First-principles data

cubic SrF$_{2}$ (Fm$\bar{3}$m), point defect Ba$_\text{Sr}$, 1 in 8 / DFT-LDA (remark: doubtful: it includes the strain energy of another functional's geometry) / substitution energy E$_{sub}$ 0.36 eV
2H-CdI$_{2}$ (P$\bar{3}$m1), atomically thin sheet, 1 layer / PBE+D3(BJ) / harmonic average of the effective mass of holes over crystal directions 0.725 m_e
TaNbC (P3m1) / DFT (PBEsol) / a-axis lattice constant 3.101 Å / cell length c 14.81 Å
orthorhombic ZnCl$_{2}$(100) slab, 6.4 Å film / TPSS / ionization energy 7.49 eV
Sb$_{6}$SSe$_{4}$Te$_{4}$, point defect Si$_\text{Sb}$ (site 3 of 4) in a sheet, 16.7% Si / PBEsol+D3 (remark: doubtful) / vacuum work function 4.79 eV
K$_{2}$O$_{6}$BrCl (R3m) / r2SCAN meta-GGA / maximum phonon frequency at Γ (simulation cell) 942.2 cm^-1 / enthalpy of mixing ΔH$_{mix}$ from the R3m end members KO$_{3}$Br and KO$_{3}$Cl 6.955 meV/atom
Sn$_{3}$GeS$_{4}$Se$_{4}$ (P$\bar{3}$m1) / r²SCAN+rVV10 / theoretical largest gap near E$_{F}$ 0.399 eV / theoretical E$_{gap}$ (HOMO-LUMO) 0.399 eV
low quartz (SiO$_{2}$), (0001) face, 5.5 Å film / DFT (PBEsol) (remark: doubtful: it includes the strain energy of another functional's geometry) / surface energy 2.27 J/m^2 [measured: SiO2 (quartz, P3121): mean surface energy = 0.78 J/m² (powder)]
nevskite (BiSe) / LDA (VWN) / theoretical E$_{gap}$ (HOMO-LUMO) 0.000 eV
GaB$_{6}$As (C2) / DFT (PBE) / density of electronic states g(E) within roughly 0.4 eV on either side of the Fermi level 0.151 states/eV per atom
GaAlP$_{2}$ (P$\bar{4}$m2), point defect Hg$_\text{Ga}$, 1 in 8 / DFT (PBEsol) / a-axis lattice constant 3.873 Å / cell length c 5.471 Å / avg. dopant–NN distance (4 neighbors) 2.500 Å / relative change in volume per atom 1.150 %
Te$_{2}$Se(100) slab (C2), 14.4 Å film / r2SCAN meta-GGA (remark: doubtful: it includes the strain energy of another functional's geometry) / surface energy 0.07 J/m^2